Calculations on hexagonal La$_{3}$Cd$_{5}$Zn [P$\bar{6}$2m] with r²SCAN (remark: the magnetic order is undecided) yield a highest magnetic moment on any atom of 0.07 Bohr magnetons, a saturation magnetisation μ_0M_s of 0.02 T, an abs(P(E$_{F}$)) of 5 % and an energy gain of the FM state over the most stable alternative spin configuration of 3 meV per magnetic atom.